Computed values

BN in F-43m, (110) surface, 5.1 Å film
functional: HSE06@PBE
CBM depth below vacuum: 3.34 eV
measured: BN (cubic, F-43m): electron affinity = -0.3 eV

wurtzite aluminum antimonide in P63mc, No. 186, (10-10) surface plane, 7.5 Å film
functional: PBE0@PBE
CBM depth below vacuum: 3.23 eV
measured: AlSb (zincblende, F-43m): electron affinity = 3.6 eV (300 K)

Ga2CS in R3m, No. 160, (11-20) surface plane, 3.5 Å film
functional: PBE+D3(BJ)
CBM depth below vacuum: 3.95 eV

TaNbO5 in P21/m, No. 11, (010) surface plane, 5.7 Å film
functional: DFT-PBE
CBM depth below vacuum: 3.79 eV

anatase-type ZrO2 in I41/amd, (001) surface, 13.3 Å film
functional: DFT-PBEsol
CBM depth below vacuum: 2.86 eV
measured: ZrO2 (phase not stated): electron affinity = 2.07 eV

ordered Cd0.5Zn0.5Se in R3m, No. 160, (11-20) surface plane, 6.2 Å film
functional: DFT-PBE
CBM depth below vacuum: 3.93 eV

zinc blende Si0.5Ge0.5 in F-43m, No. 216, (110) surface plane, 3.9 Å film, hydrogen-capped
functional: DFT-PBE
CBM depth below vacuum: 2.83 eV

ordered W0.5Mo0.5S2, neutral W antisite on the Mo site (WMo) in a sheet, 36-atom cell
functional: DFT-PBE
CBM depth below vacuum: 4.13 eV